Simulation summary

crystal  space group  theory  net moment [μB/atom]
ordered PuAs0.25P0.75  Pm-3m, cubic  HSE06  2.49